First-principles data

Sr2Au3Si (space group R-3m) | PET-OMat-S (machine-learned potential) | volume 22.8 Å³ per atom
Ba₄SiP (space group P4/mmm) | HSE | volume 40.1 Å³ per atom
TlSiTe₃ (space group C2/m) | rVV10 | formation energy -0.03 eV per atom
MoTiN₂ (space group P6̄) | PET-OMAD-S (machine-learned potential) | formation energy -1.17 eV per atom
CuAl (space group Pm-3m), +2.4% biaxial strain in the (001) plane | HSE | calculated band gap 0.00 eV [experiment: unstrained CuAl (C2/m): band gap = 0 eV (metallic, no gap)]
Ga₂Y₃Mg (space group P4/mmm) | MS-B86bl | density of states within about 0.4 eV of the Fermi level 0.645 states/eV per atom
RhLaMgSi₂ (space group I4̄m2) | MACE-MPA-0 (machine-learned potential) (remark: without LO-TO splitting) | highest zone-center phonon frequency 367 cm⁻¹
Tl₃NaBr₄ (space group Cmmm) | LDA | calculated band gap 1.86 eV